Relaxed structures from a DFT study of an ordered monolayer of the carboxylic acid C19H38O2 (R-COOH → RCOO* + ½ H2, R = octadecyl) on bare Re(0001)

They can include metastable forms, forms that only their symmetry keeps from distorting, and reference structures, such as a clean host or a free molecule. Many lattices were held, and may come from another functional. Learned potentials proposed many of the starting structures, and made any amorphous part.

A slab (19 C, 37 H, 2 O and 12 Re atoms), relaxed in rev-vdW-DF2 with the first 6 atoms held:
70
Lattice="0 4.7658 0 -4.1273 -2.3829 0 0 0 54" pbc="T T F"
Re -1.376 -0.794 1
Re -2.752 1.589 1
Re 0 1.589 1
Re -2.752 -1.589 3.226
Re -1.376 0.794 3.226
Re 0 3.177 3.226
Re -2.749 1.596 5.521
Re -0.006 1.582 5.52
Re -1.401 -0.78 5.556
Re -4.122 0.79 7.568
Re -2.752 -1.588 7.702
Re -1.378 0.793 7.707
O -2.553 -1.424 9.824
O -1.436 0.544 9.833
C -1.947 -0.472 10.421
C -1.73 -0.589 11.911
H -0.72 3.733 12.021
H -2.875 2.371 12.09
H -1.66 0.425 12.336
H -3.732 -0.953 12.642
C -2.744 -1.453 12.651
H -1.323 2.522 14.07
C -2.315 3.016 14.086
H -3.464 1.198 14.273
H -2.168 -0.803 14.642
C -3.296 2.131 14.847
H -0.155 0.25 14.9
H -1.839 1.278 16.197
C -2.827 1.776 16.256
H -3.969 -0.05 16.428
H -2.661 2.704 16.835
C -3.795 0.874 17.014
H -0.653 3.757 17.087
H -2.32 0.005 18.335
C -3.307 0.503 18.412
H -0.313 1.054 18.596
H -3.131 1.426 18.997
C -0.137 1.979 19.178
H -1.124 2.475 19.26
H -2.774 -1.264 20.487
C -3.761 -0.768 20.573
H -0.767 -0.216 20.775
H -3.581 0.159 21.151
C -0.583 0.711 21.352
H -1.568 1.209 21.443
C -0.067 0.35 22.743
H -3.209 2.236 22.651
H -1.196 3.285 22.961
H -4.009 -1.105 23.318
C -1.012 -0.551 23.532
H -1.998 -0.054 23.622
H -3.633 0.985 24.831
C -0.49 3.865 24.923
H -1.62 2.036 25.165
H -0.302 0.032 25.489
C -1.43 2.971 25.726
H -2.414 -1.296 25.821
H -4.039 -0.25 27.016
C -0.893 2.635 27.116
H -2.028 0.815 27.402
H -0.693 3.574 27.666
C -1.824 1.757 27.946
H -2.804 2.261 28.051
H -0.299 0.912 29.216
C -1.265 1.436 29.331
H -2.445 -0.361 29.689
H -1.035 2.38 29.856
C -2.205 0.592 30.187
H -3.157 1.119 30.366
H -1.762 0.358 31.168

A slab (19 C, 37 H, 2 O and 12 Re atoms), relaxed in rev-vdW-DF2 with the first 6 atoms held:
70
Lattice="0 4.7658 0 -4.1273 -2.3829 0 0 0 54" pbc="T T F"
Re -1.376 -0.794 1
Re -2.752 1.589 1
Re 0 1.589 1
Re -2.752 -1.589 3.226
Re -1.376 0.794 3.226
Re 0 3.177 3.226
Re -2.768 1.601 5.523
Re -0.002 1.602 5.521
Re -1.384 3.957 5.553
Re -1.381 0.808 7.567
Re -2.756 -1.578 7.699
Re -0.01 3.187 7.704
O -2.519 3.268 9.808
O -0.256 3.267 9.843
C -1.395 3.301 10.419
C -1.457 3.416 11.922
H -0.243 0.431 11.964
H -2.445 -0.929 12.161
H -1.443 2.394 12.348
H -3.513 1.362 12.472
C -0.356 4.267 12.55
C -0.69 -0.174 14.007
H -1.68 0.322 14.041
H -3.66 -0.737 14.136
H -0.811 3.651 14.578
C -3.806 -1.666 14.719
H -2.819 2.599 14.744
C -0.107 1.081 16.14
H -1.095 1.581 16.101
H -3.085 0.52 16.268
H -0.262 0.157 16.729
H -2.263 -0.896 16.929
C -3.249 -0.395 16.868
H -0.567 2.881 18.205
C -3.709 -0.003 18.271
H -2.56 1.821 18.397
H -3.877 -0.916 18.873
C -2.733 0.912 19.003
H -1.749 0.411 19.081
H -0.066 4.2 20.317
C -3.209 1.314 20.397
H -2.064 3.141 20.534
H -3.387 0.405 21.003
C -2.239 2.23 21.136
H -1.254 1.728 21.216
H -3.706 -1.64 22.449
C -2.722 2.624 22.531
H -1.576 -0.315 22.686
H -2.9 1.711 23.13
C -1.757 3.536 23.282
H -0.774 3.034 23.37
H -3.241 -0.342 24.582
C -2.257 -0.843 24.673
H -1.119 0.987 24.861
H -2.442 3.005 25.263
C -1.303 0.064 25.444
H -0.319 4.33 25.536
H -2.799 0.937 26.74
C -1.819 0.429 26.835
H -0.67 2.247 27.077
H -2.018 -0.499 27.405
C -0.87 1.314 27.638
H -4.02 -1.578 27.733
H -2.368 2.187 28.925
C -1.403 1.658 29.029
H -0.205 3.451 29.341
H -1.629 0.722 29.571
C -0.442 2.506 29.856
H -3.618 -0.409 30.024
H -0.864 2.757 30.842

A slab (19 C, 37 H, 2 O and 12 Re atoms), relaxed in rev-vdW-DF2 with the first 6 atoms held:
70
Lattice="0 4.7658 0 -4.1273 -2.3829 0 0 0 54" pbc="T T F"
Re -1.376 -0.794 1
Re -2.752 1.589 1
Re 0 1.589 1
Re -2.752 -1.589 3.226
Re -1.376 0.794 3.226
Re 0 3.177 3.226
Re -1.397 -0.788 5.523
Re -2.746 1.604 5.549
Re -0.013 1.583 5.52
Re -0.013 3.177 7.566
Re -2.764 -1.589 7.705
Re -1.391 0.8 7.695
O -1.524 0.994 9.806
O -2.65 2.958 9.842
C -2.024 2.003 10.415
C -1.839 2.035 11.912
H -0.898 3.976 11.926
H -0.968 1.398 12.132
H -2.581 -0.765 12.446
H -2.712 1.534 12.374
C -1.644 3.42 12.522
H -0.262 2.693 14.008
C -1.188 3.3 13.977
H -0.193 0.447 14.113
H -1.938 2.721 14.552
C -0.924 -0.146 14.693
H -1.852 0.457 14.722
H -3.597 1.428 16.07
C -0.394 4.42 16.113
H -3.517 -0.822 16.264
H -1.119 3.821 16.697
C -0.1 0.952 16.857
H -1.027 1.554 16.926
H -2.733 2.508 18.182
C -3.658 -1.653 18.257
H -2.644 0.249 18.412
H -0.239 0.122 18.851
C -3.351 -0.36 19.007
H -0.149 2.627 19.085
H -1.849 3.575 20.323
C -2.775 -0.589 20.403
H -1.764 1.315 20.565
H -3.48 -1.201 20.997
C -2.47 0.701 21.158
H -3.396 1.303 21.24
H -0.966 -0.135 22.469
C -1.892 0.467 22.552
H -0.882 2.37 22.728
H -2.596 -0.149 23.142
C -1.587 1.751 23.315
H -2.513 2.352 23.403
H -0.083 0.902 24.616
C -1.009 1.502 24.707
H -4.126 1.021 24.908
H -1.714 0.879 25.29
C -0.704 2.777 25.487
H -1.63 3.376 25.584
H -3.327 -0.475 26.775
C -0.127 2.506 26.874
H -3.246 2.022 27.114
H -0.831 1.871 27.445
C -3.953 1.384 27.678
H -0.752 -0.402 27.781
H -2.442 0.515 28.949
C -3.381 1.088 29.063
H -2.42 3.019 29.376
H -4.075 0.423 29.607
C -3.116 2.34 29.894
H -4.049 -1.867 30.074
H -2.68 2.093 30.874

A slab (38 C, 74 H, 4 O and 28 Re atoms), relaxed in rev-vdW-DF2 with the first 14 atoms held:
144
Lattice="-6.8788 -7.1486 0 4.1273 -2.3829 0 0 0 54" pbc="T T F"
Re -2.752 -7.943 1
Re -4.127 -5.56 1
Re -1.376 -5.56 1
Re -2.752 -3.177 1
Re 0 -3.177 1
Re 2.751 -3.177 1
Re 1.376 -0.794 1
Re -5.503 -6.354 3.226
Re -2.751 -6.354 3.226
Re 0 -6.354 3.226
Re -1.376 -3.971 3.226
Re 1.376 -3.971 3.226
Re 0 -1.589 3.226
Re 2.752 -1.589 3.226
Re -2.766 -7.922 5.515
Re -4.139 -5.542 5.522
Re -2.766 -3.181 5.509
Re 2.756 -3.177 5.533
Re 1.354 -0.798 5.52
Re -1.399 -5.554 5.559
Re -0.026 -3.155 5.563
Re -5.5 -6.384 7.577
Re 1.355 -3.961 7.575
Re 2.748 -1.599 7.608
Re -2.773 -6.39 7.697
Re -0.011 -6.342 7.679
Re -1.393 -3.944 7.679
Re -0.006 -1.57 7.769
O -2.492 -6.551 9.803
O -0.226 -6.457 9.783
O -1.283 -3.786 9.811
O -0.105 -1.859 9.902
C -1.346 -6.705 10.352
C -0.672 -2.87 10.452
H -2.99 -8.614 11.397
C -1.284 -7.324 11.723
H -4.605 -5.695 11.663
C -0.528 -3.053 11.949
H -2.229 -4.383 11.977
H 0.315 -3.765 12.063
C -2.586 -7.965 12.196
H -3.346 -7.184 12.373
H -0.925 -6.566 12.444
H -0.198 -2.103 12.399
C -1.769 -3.632 12.643
H -2.523 -2.831 12.764
H -5.836 -7.255 13.234
H 2.633 -2.717 13.349
C -2.37 -8.781 13.466
H -0.722 -5.064 13.875
H -3.255 -5.475 13.983
C -1.467 -4.256 14.009
C 3.217 -2.144 14.098
H -1.826 -8.172 14.215
H -4.295 -8.431 14.383
C -2.71 -4.827 14.698
H -0.983 -3.514 14.671
H -3.402 -3.998 14.945
H -0.053 -1.51 15.034
H 1.561 -4.027 15.335
C 3.475 -3.009 15.329
H -1.772 -6.496 15.707
H -4.298 -6.698 15.95
C -2.413 -5.631 15.967
C 2.207 -3.468 16.043
H -0.021 -0.06 16.042
H 1.621 -2.581 16.353
C -3.677 -6.132 16.672
H -1.821 -5.014 16.67
H -4.289 -5.261 16.98
H -1.053 -2.844 16.956
H 0.566 -5.317 17.306
C -1.633 -1.953 17.266
H -2.833 -7.907 17.582
H -5.345 -7.973 17.913
C -3.404 -7.011 17.895
C 1.237 -4.781 18.008
H -0.976 -1.395 17.962
H 0.675 -3.888 18.344
C -4.675 -7.451 18.626
H -2.75 -6.465 18.602
H -2.048 -4.193 18.876
H -5.23 -6.554 18.963
C -2.599 -3.293 19.211
H -0.423 -6.607 19.269
H 3.002 -2.122 19.486
C -4.409 -8.362 19.826
H -1.917 -2.762 19.904
H 0.503 -2.118 19.877
C 0.272 -6.101 19.968
H -0.26 -5.199 20.328
H -3.72 -7.851 20.527
C 1.202 -1.623 20.58
H -3.043 -5.548 20.792
H 0.679 -0.715 20.939
H -1.405 -7.929 21.222
C -3.569 -4.642 21.151
H 1.984 -3.467 21.401
H -2.866 -4.139 21.844
H -0.501 -3.442 21.838
C 1.472 -2.555 21.763
C -4.824 -5.053 21.918
H -1.216 -6.528 22.285
C 0.212 -2.956 22.533
H 2.182 -2.066 22.459
H -4.018 -6.89 22.73
H -0.298 -2.046 22.905
C -4.539 -5.984 23.095
H -6.505 -6.885 23.17
H 0.999 -4.807 23.33
C 0.493 -3.897 23.706
H -3.834 -5.487 23.789
H -1.468 -4.807 23.804
C -5.794 -6.394 23.864
H -2.182 -7.869 24.236
H 1.214 -3.414 24.396
C -0.756 -4.304 24.489
H -4.991 -8.237 24.666
H -1.276 -3.398 24.855
C -5.505 -7.329 25.038
H -0.583 -1.101 25.135
H 0.075 -6.131 25.297
H -4.791 -6.837 25.727
C -0.451 -5.23 25.668
H -2.408 -6.153 25.779
C 0.125 -0.59 25.818
H -3.152 -9.214 26.174
H 0.258 -4.724 26.352
C -1.687 -5.658 26.46
H 0.96 -2.402 26.643
H -2.204 -4.761 26.851
C 0.427 -1.504 27.006
H -1.548 -2.426 27.112
H -0.845 -7.495 27.224
C -1.361 -6.6 27.619
H 1.127 -0.989 27.691
H -3.327 -7.534 27.765
C -0.825 -1.924 27.777
H 2.796 -3.432 28.217
H -0.636 -6.105 28.293
C -2.594 -7.027 28.415
H -0.584 -2.621 28.596
H -3.099 -6.156 28.865
H -2.334 -7.723 29.229

A slab (38 C, 74 H, 4 O and 28 Re atoms), relaxed in rev-vdW-DF2 with the first 14 atoms held:
144
Lattice="-6.8788 2.3829 0 -5.503 -4.7658 0 0 0 54" pbc="T T F"
Re -8.255 -3.177 1
Re -5.503 -3.177 1
Re -9.63 -0.794 1
Re -6.879 -0.794 1
Re -4.127 -0.794 1
Re -1.376 -0.794 1
Re -5.503 1.589 1
Re -6.879 -3.972 3.226
Re -11.006 -1.589 3.226
Re -8.255 -1.589 3.226
Re -5.503 -1.589 3.226
Re -2.752 -1.589 3.226
Re -6.879 0.794 3.226
Re -4.127 0.794 3.226
Re -8.237 -3.176 5.542
Re -9.63 -0.802 5.517
Re -6.889 -0.797 5.516
Re -4.124 -0.795 5.494
Re -1.357 -0.793 5.528
Re -5.504 -3.192 5.56
Re -5.512 1.602 5.57
Re -5.467 -1.581 7.59
Re -2.749 -1.599 7.591
Re -4.119 0.767 7.586
Re -6.896 -3.956 7.703
Re -10.989 -1.594 7.736
Re -8.244 -1.587 7.674
Re -6.886 0.787 7.691
O -6.936 -3.658 9.837
O -11.023 -1.947 9.845
O -8.053 -1.691 9.785
O -6.711 0.9 9.807
C -7.326 -2.558 10.373
C -6.138 1.86 10.426
H -5.237 -0.873 11.222
H -4.738 -2.566 11.299
C -6.845 -2.237 11.76
C -5.364 -1.808 11.798
C -6.157 1.826 11.938
H -9.916 -1.696 12.14
H -7.478 -1.434 12.168
H -4.071 1.344 12.179
H -5.509 -4.566 12.28
H -6.549 0.846 12.255
H -6.975 -3.132 12.393
C -10.284 -2.656 12.543
H -2.827 -2.096 13.006
H -3.169 -0.368 12.982
C -4.93 -1.619 13.253
C -3.447 -1.314 13.483
H -5.541 -0.819 13.717
H -5.187 -2.538 13.817
C -10.262 -2.627 14.074
H -8.167 -3.099 14.196
H -8.512 -1.374 14.181
H -10.971 -1.863 14.445
H -5.12 1.173 14.477
C -8.857 -2.337 14.601
H -1.365 0.031 14.886
H -7.891 0.686 14.871
C -3.13 -1.232 14.979
C -1.671 -0.935 15.331
H -3.775 -0.461 15.443
H -3.426 -2.185 15.457
H -6.57 -2.743 16.018
C -8.682 -2.295 16.117
H -6.937 -1.021 16.053
C -7.229 -1.992 16.496
H -8.991 -3.262 16.56
H -9.353 -1.535 16.56
C -1.442 -0.9 16.845
H -6.196 1.058 16.803
H -5.207 -4.371 16.853
H -2.122 -0.153 17.297
H -8.623 0.51 17.278
C -6.883 1.794 17.264
H -4.826 -2.362 17.82
H -5.231 -0.649 17.896
C -6.948 -1.965 17.996
C -5.49 -1.635 18.327
H -7.215 -2.943 18.44
H -7.613 -1.227 18.486
H -4.555 1.414 18.731
H -10.48 -1.643 18.813
C -6.684 1.795 18.782
C -10.757 -2.639 19.209
H -0.506 0.134 19.245
H -6.969 0.805 19.188
H -3.058 -1.99 19.654
C -5.19 -1.631 19.825
H -3.493 -0.284 19.754
H -5.436 -2.623 20.25
C -3.739 -1.282 20.166
H -5.867 -0.918 20.333
H -8.404 -3.014 20.622
C -10.536 -2.658 20.722
H -8.843 -1.311 20.721
C -9.1 -2.311 21.119
H -5.295 1.109 21.121
H -11.235 -1.952 21.21
H -8.2 0.738 21.531
H -1.765 0.058 21.637
C -3.456 -1.297 21.67
C -2.013 -0.944 22.037
H -3.702 -2.297 22.076
H -4.145 -0.595 22.178
H -6.712 -2.681 22.492
C -8.845 -2.334 22.626
H -7.158 -0.979 22.599
H -9.094 -3.336 23.027
C -7.405 -1.981 22.999
H -9.539 -1.634 23.13
H -6.496 1.075 23.433
H -5.572 -4.374 23.542
C -1.754 -0.969 23.545
H -8.881 0.411 23.94
C -7.197 1.77 23.935
H -2.453 -0.273 24.047
H -5.004 -2.348 24.366
C -7.138 -2.005 24.503
H -5.452 -0.647 24.473
H -7.382 -3.008 24.903
C -5.698 -1.649 24.873
H -7.832 -1.308 25.011
H -4.813 1.39 25.342
H -10.759 -1.674 25.432
C -6.947 1.74 25.445
C -11.013 -2.672 25.836
H -7.197 0.737 25.837
H -0.768 0.054 25.946
H -3.28 -2.028 26.257
C -5.43 -1.674 26.378
H -3.722 -0.316 26.374
C -3.984 -1.325 26.731
H -5.68 -2.673 26.776
H -6.118 -0.972 26.884
H -8.61 -3.062 27.276
C -10.762 -2.686 27.346
H -9.04 -1.341 27.373
C -9.32 -2.347 27.725
H -5.523 1.085 27.749
H -11.45 -1.972 27.836
H -3.807 -1.353 27.818
H -9.173 -2.372 28.816

A slab (38 C, 74 H, 4 O and 28 Re atoms), relaxed in rev-vdW-DF2 with the first 14 atoms held:
144
Lattice="-6.8788 -7.1486 0 4.1273 -2.3829 0 0 0 54" pbc="T T F"
Re -2.752 -7.943 1
Re -4.127 -5.56 1
Re -1.376 -5.56 1
Re -2.752 -3.177 1
Re 0 -3.177 1
Re 2.751 -3.177 1
Re 1.376 -0.794 1
Re -5.503 -6.354 3.226
Re -2.751 -6.354 3.226
Re 0 -6.354 3.226
Re -1.376 -3.971 3.226
Re 1.376 -3.971 3.226
Re 0 -1.589 3.226
Re 2.752 -1.589 3.226
Re -2.772 -7.954 5.522
Re -1.372 -5.567 5.537
Re -2.772 -3.185 5.516
Re -0.013 -3.174 5.501
Re 1.352 -0.789 5.533
Re -4.154 -5.546 5.563
Re 2.753 -3.167 5.553
Re -2.759 -6.363 7.582
Re -1.402 -3.98 7.606
Re 1.335 -3.975 7.575
Re -4.132 -8.733 7.696
Re -5.492 -6.353 7.684
Re -0.038 -1.617 7.686
Re -0.002 -6.349 7.762
O -5.349 -6.213 9.818
O 2.721 -1.892 9.793
O -0.373 -1.521 9.796
O -0.145 -6.607 9.894
C -4.876 -5.21 10.45
C 3.091 -2.973 10.368
H -1.899 -2.924 11.451
C 2.599 -3.198 11.774
H 1.561 -2.821 11.786
C -0.983 -7.536 11.945
H -5.468 -7.282 12.003
H -2.011 -7.138 12.06
C -1.48 -2.27 12.238
H -0.306 -6.787 12.385
H -0.431 -2.587 12.374
H 3.162 -2.542 12.462
C -5.014 -6.512 12.651
H -3.95 -6.794 12.755
H 0.795 -4.655 13.337
H -2.325 -4.625 13.424
C -2.259 -2.458 13.537
H -2.622 -8.633 13.912
C -5.682 -6.526 14.028
H 0.982 -1.531 14.021
C -2.094 -3.838 14.17
H 2.177 -4.073 14.274
H -1.034 -3.988 14.45
C -5.585 -7.885 14.727
H -5.243 -5.743 14.675
H -4.526 -8.095 14.971
H 0.089 -6.305 15.106
H -2.915 -6.183 15.431
C -2.975 -4.016 15.403
H -0.615 -0.7 15.742
H 0.44 -3.013 15.997
C 0.451 -0.848 16
C -2.765 -5.339 16.135
H -2.786 -3.181 16.107
H -1.712 -5.407 16.471
H -6.167 -7.174 16.693
C 0.618 -2.19 16.717
H -4.745 -5.446 16.997
H 1.669 -2.298 17.048
C -3.692 -5.504 17.336
H -3.585 -7.664 17.41
H -1.363 -2.322 17.581
C -0.31 -2.37 17.921
H -3.552 -4.647 18.024
H -0.178 -4.531 17.972
C -3.475 -6.806 18.103
H -2.432 -6.845 18.472
H -0.178 -1.519 18.618
C -0.08 -3.68 18.676
H -5.478 -6.963 18.908
H 0.964 -3.711 19.044
C -4.435 -6.979 19.279
H 2.62 -1.983 19.389
H -2.079 -3.888 19.479
H -0.832 -6.041 19.948
C -1.037 -3.887 19.851
H -4.344 -6.107 19.957
C -4.197 -8.262 20.073
H -3.164 -8.26 20.471
H -0.963 -3.022 20.539
C -0.778 -5.174 20.636
H 0.662 -1.323 20.825
H 0.257 -5.164 21.029
C 1.695 -1.306 21.224
H -2.791 -5.413 21.393
H 1.923 -3.453 21.357
C -1.758 -5.386 21.791
H -5.135 -7.576 21.897
H -1.524 -7.534 21.92
C 1.95 -2.576 22.034
H 2.976 -2.545 22.45
H -1.718 -4.511 22.469
C -1.494 -6.658 22.598
H -0.078 -2.81 22.754
H -0.467 -6.628 23.009
C 0.948 -2.781 23.169
H -3.518 -6.907 23.321
H 1.178 -4.928 23.315
C -2.493 -6.868 23.736
H 0.976 -1.901 23.842
H -2.258 -9.014 23.896
C 1.205 -4.046 23.986
H -2.472 -5.985 24.406
H 2.231 -4.012 24.401
C -2.233 -8.129 24.562
H -0.822 -4.28 24.712
H -5.335 -5.71 24.978
C 0.205 -4.243 25.125
H -4.262 -8.352 25.278
H -3.716 -4.008 25.298
C -3.238 -8.321 25.698
H 0.232 -3.356 25.788
H -0.279 -0.937 25.872
C 0.465 -5.5 25.955
H -2.626 -3.091 26.344
H -3.209 -7.435 26.362
C 3.884 -2.43 26.531
H -1.544 -5.682 26.729
H -6.098 -7.17 26.951
C -0.51 -5.671 27.12
H 1.855 -2.645 27.245
H -4.442 -5.453 27.304
C 2.876 -2.606 27.668
H -0.443 -4.785 27.779
C -4.381 -4.553 27.938
H -1.032 -2.382 27.886
H 2.903 -1.71 28.316
H -3.376 -4.535 28.391
C -0.994 -1.473 28.509
H -0.988 -7.049 28.752
H 0.003 -1.437 28.979
H 2.387 -3.969 29.31

A slab (19 C, 37 H, 2 O and 16 Re atoms), relaxed in rev-vdW-DF2 with the first 8 atoms held:
74
Lattice="-2.7515 -4.7658 0 4.1273 -2.3829 0 0 0 54" pbc="T T F"
Re 1.376 -5.56 1
Re 0 -3.177 1
Re 2.751 -3.177 1
Re 1.376 -0.794 1
Re -1.376 -3.971 3.226
Re 1.376 -3.971 3.226
Re 0 -1.589 3.226
Re 2.752 -1.589 3.226
Re -1.392 -5.544 5.507
Re -0.025 -3.178 5.535
Re 2.717 -3.178 5.517
Re 1.373 -5.54 5.563
Re -0.003 -1.581 7.589
Re 2.723 -1.582 7.589
Re -1.405 -3.98 7.705
Re 1.374 -3.949 7.72
O 1.574 -4.148 9.849
O -1.578 -3.809 9.824
C 2.144 -5.138 10.427
H 0.395 -2.229 11.377
C 2.448 -5.036 11.895
H 3.611 -3.197 11.938
C -0.354 -1.892 12.119
H -1.585 -3.675 12.291
H 1.622 -4.523 12.414
H 2.143 -1.329 13.056
C 0.187 -2.136 13.528
H 0.445 -3.207 13.629
C 1.407 -1.286 13.885
H -1.651 -4.992 13.97
H -0.612 -1.953 14.272
H 1.203 -5.485 14.781
H 2.449 -2.756 15.081
C 2.079 -1.719 15.188
C 0.479 -5.575 15.615
H 0.092 -4.552 15.792
H 1.323 -1.754 15.996
H -1.087 -2.589 16.493
H -2.494 -4.687 16.669
C 1.211 -6.065 16.863
C 2.323 -5.124 17.324
H 1.895 -4.125 17.539
H 0.482 -6.202 17.686
H 0.761 -2.113 18.208
H -0.604 -4.236 18.328
C -1.051 -3.247 18.552
C 0.041 -2.291 19.032
H -0.407 -1.303 19.256
H -1.77 -3.424 19.376
H 2.601 -1.649 19.921
H 1.25 -3.782 20.032
C 0.797 -2.797 20.259
C 1.882 -1.836 20.743
H 1.427 -0.852 20.971
H 0.077 -2.982 21.081
H 1.695 -5.961 21.637
H 3.095 -3.326 21.742
C 2.64 -2.342 21.97
C 0.972 -6.145 22.457
H 0.516 -5.161 22.68
H 1.92 -2.53 22.791
H -0.587 -3.133 23.374
H 0.8 -0.486 23.465
C -2.405 -4.267 23.69
C -1.324 -3.307 24.184
H 2.351 -4.702 24.393
H 0.997 -6.836 24.507
H 1.233 -2.639 25.147
H -0.132 -4.786 25.219
C -0.592 -3.803 25.433
C 0.476 -2.827 25.927
H -1.331 -3.983 26.236
H 0.031 -1.853 26.191
H 0.999 -3.211 26.816

A slab (19 C, 37 H, 2 O and 16 Re atoms), relaxed in rev-vdW-DF2 with the first 8 atoms held:
74
Lattice="-2.7515 -4.7658 0 4.1273 -2.3829 0 0 0 54" pbc="T T F"
Re 1.376 -5.56 1
Re 0 -3.177 1
Re 2.751 -3.177 1
Re 1.376 -0.794 1
Re -1.376 -3.971 3.226
Re 1.376 -3.971 3.226
Re 0 -1.589 3.226
Re 2.752 -1.589 3.226
Re 1.359 -5.531 5.513
Re -0.013 -3.155 5.532
Re 1.353 -0.788 5.511
Re 2.734 -3.186 5.565
Re -0.019 -6.328 7.588
Re -1.387 -3.969 7.592
Re 1.354 -3.976 7.712
Re -0.008 -1.558 7.713
O 1.613 -3.973 9.825
O -0.256 -1.418 9.851
C 2.732 -3.84 10.433
H 1.925 -1.6 11.496
C 2.667 -3.601 11.916
H 0.872 -6.417 12.005
C 2.626 -2.085 12.203
H 1.745 -4.07 12.295
H -0.591 -1.678 12.413
H -0.947 -4.465 13.236
C 2.184 -1.795 13.638
H 1.141 -2.142 13.768
C -0.471 -5.084 14.023
H 0.594 -4.784 14.047
H 2.789 -2.395 14.345
H -1.219 -2.636 15.018
H -2.196 -4.983 15.326
C -1.112 -4.769 15.376
C -0.897 -3.323 15.826
H 0.186 -3.14 15.966
H -0.706 -5.455 16.146
H 2.509 -3.211 16.776
H 1.397 -5.485 16.954
C -1.643 -2.966 17.112
C 2.753 -3.922 17.591
H -0.29 -1.415 17.784
H -1.364 -3.68 17.912
H 2.044 -1.401 18.519
H 0.882 -3.644 18.643
C 1.966 -3.539 18.844
C 2.258 -2.121 19.334
H 3.341 -2.02 19.545
H 2.192 -4.261 19.654
H -1.196 -4.354 20.258
H 0.375 -1.82 20.36
C 1.458 -1.728 20.575
C -0.992 -5.079 21.071
H 0.091 -4.988 21.289
H 1.664 -2.452 21.388
H 2.439 -4.928 21.999
H 4.002 -2.39 22.091
C -1.794 -4.685 22.31
C -1.489 -3.274 22.811
H -0.408 -3.187 23.032
H -1.595 -5.414 23.122
H 1.923 -3.124 23.746
H 0.751 -5.356 23.828
C 1.832 -5.265 24.05
C 2.133 -3.854 24.553
H 3.215 -3.762 24.765
H 2.032 -5.992 24.861
H 1.458 -1.304 25.53
H 0.257 -3.547 25.587
C 1.34 -3.468 25.802
C 1.666 -2.061 26.305
H 1.544 -4.204 26.602
H 2.733 -1.973 26.57
H 1.075 -1.799 27.196

A slab (19 C, 37 H, 2 O and 16 Re atoms), relaxed in rev-vdW-DF2 with the first 8 atoms held:
74
Lattice="2.7515 4.7658 0 -5.503 0 0 0 0 54" pbc="T T F"
Re -2.751 1.589 1
Re 0 1.589 1
Re -1.376 3.971 1
Re 1.376 3.971 1
Re -4.127 0.794 3.226
Re -1.376 0.794 3.226
Re -2.751 3.177 3.226
Re 0 3.177 3.226
Re -2.773 1.576 5.525
Re 0.006 1.593 5.548
Re -1.371 3.973 5.515
Re 1.353 3.958 5.528
Re -1.393 0.786 7.587
Re -2.727 3.191 7.576
Re -4.141 0.798 7.703
Re 0.003 3.161 7.717
O -4.135 1.057 9.822
O 0.277 3.041 9.846
C 1.035 2.158 10.384
H -2.105 1.263 11.363
H -3.378 3.482 11.59
C -3.846 2.486 11.72
C -2.807 1.47 12.192
H -3.298 0.504 12.412
H 0.855 2.637 12.465
H -0.325 0.663 13.099
H -1.511 2.907 13.152
C -2.03 1.962 13.412
C -1.009 0.946 13.924
H -1.534 0.012 14.21
H -2.731 2.22 14.23
H -4.004 0.134 14.822
H 0.34 2.382 14.822
C -0.193 1.453 15.112
C -4.687 0.435 15.64
H -0.88 1.749 15.929
H -2.47 4.276 15.939
H -3.328 1.871 16.521
H 0.567 4.382 16.546
C -3.868 0.951 16.823
C -0.114 4.696 17.361
H -4.552 1.259 17.637
H -0.656 3.779 17.669
H -1.499 1.366 18.229
H -3.119 3.872 18.264
C -2.042 0.45 18.538
C 1.708 4.194 19.08
H -2.723 0.767 19.352
H 1.164 3.282 19.395
H 0.333 0.864 19.934
H -1.29 3.371 19.978
C 2.54 4.718 20.25
C -1.964 3.696 20.793
H -0.887 0.276 21.066
H -2.51 2.785 21.113
H -3.338 0.367 21.642
H 0.544 2.876 21.704
C -1.133 4.223 21.962
C -0.137 3.203 22.514
H -0.684 2.293 22.831
H -1.81 4.552 22.775
H -3.134 2.393 23.446
H 1.232 4.644 23.37
C 0.685 3.734 23.688
C -3.824 2.717 24.249
H 0.002 4.062 24.495
H -4.37 1.805 24.562
H -2.47 4.16 25.12
H -1.311 1.899 25.203
C -3.013 3.247 25.432
C -2.021 2.221 25.982
H 1.798 3.565 26.234
H -2.544 1.319 26.342
H -1.437 2.628 26.823
